DFT results

ordered Ga0.125Al0.875Sb (Cm), neutral Sb-site vacancy (VSb) (site 4 of 8), relative to the pure elements, supercell of 32 atoms
functional: LDA
remark: doubtful: it includes the strain energy of another functional's geometry
formation energy E_f: 3.6 eV

Na2CS3 (C2/c), neutral S-on-C antisite, 36-atom cell, from the pure elements
functional: LDA
remark: doubtful: it includes the strain energy of another functional's geometry
formation energy E_f: -0.7 eV

RuNi6Zn (P4/mmm), neutral Ru-on-Zn antisite, 32-atom cell, from the pure elements
functional: PET-OMat-S (machine-learned potential)
formation energy E_f: 1.3 eV

Y2MnPt3Si4 (P-4m2), neutral Si-on-Pt antisite (4-fold site), 30-atom cell, from the pure elements
functional: MACE-MPA-0 (machine-learned potential)
formation energy E_f: 2.2 eV

In5PtZr (P4/mmm), neutral In self-interstitial (In_i), relative to the pure elements, supercell of 28 atoms
functional: PBEsol
formation energy E_f: 2.0 eV

In4AlPSb4 (Cm), neutral Al-on-In antisite (site 4 of 4), 30-atom cell, from the pure elements
functional: PBEsol
formation energy E_f: -0.1 eV

Al2Co8NbTi (P3m1), neutral Co-on-Al antisite defect (CoAl) (next to 3 Al, 12 Co and 1 Ti), relative to the pure elements, supercell of 36 atoms
functional: r²SCAN
remark: doubtful
formation energy E_f: 0.9 eV

Al3Ga8 (C2/m), neutral Al-site vacancy (VAl) (next to 1 Al and 11 Ga), 44-atom cell, Ga-rich growth conditions
functional: PET-OMat-S (machine-learned potential)
formation energy E_f: 0.2 eV

In2GaSe3 (C2/m), neutral Ga vacancy, 36-atom cell, from the pure elements
functional: PET-OMat-S+D3(BJ) (machine-learned potential)
formation energy E_f: 2.8 eV

Ge2SiC (Pm), neutral C self-interstitial (C_i), relative to the pure elements, supercell of 24 atoms
functional: r²SCAN+D3(BJ)+SOC
remark: doubtful: it includes the strain energy of another functional's geometry
formation energy E_f: 2.5 eV

Al6NiRu3 (Amm2), neutral Al-site vacancy (VAl) (site 1 of 6), relative to the pure elements, supercell of 30 atoms
functional: HSE06
remark: doubtful: it includes the strain energy of another functional's geometry
formation energy E_f: 3.7 eV

ScY3La3Se8 (R-3m), neutral Se-site vacancy (VSe) (5-fold site), relative to the pure elements, supercell of 30 atoms
functional: PET-OMat-S (machine-learned potential)
formation energy E_f: 4.3 eV

PdAu6Sn (P-6m2), neutral Au vacancy (site 2 of 2), 24-atom cell, from the pure elements
functional: MACE-MPA-0 (machine-learned potential)
formation energy E_f: 0.3 eV

HgZn2SSe2 (I-4m2), neutral Se-on-S antisite, 30-atom cell, from the pure elements
functional: PET-OMat-S+D3(BJ) (machine-learned potential)
formation energy E_f: 0.3 eV

ordered In0.625Ga0.375P0.375As0.625 (Pmm2), neutral As-on-In antisite defect (AsIn) (next to 2 As and 2 P), relative to the pure elements, supercell of 32 atoms
functional: HSE06
remark: doubtful: it includes the strain energy of another functional's geometry
formation energy E_f: 2.2 eV

Y3FeAl3Sn2 (P-62m), neutral Al vacancy, 27-atom cell, from the pure elements
functional: PBEsol
formation energy E_f: 2.4 eV